Cu<sub>3</sub>ScAl<sub>2</sub>O<sub>6</sub> (space group C2/m); HSE (remark: doubtful: it includes the strain energy of another functional's geometry); ΔH<sub>mix</sub> relative to CuAlO<sub>2</sub> (R-3m) and CuScO<sub>2</sub> (R-3m): 35.45 meV per atom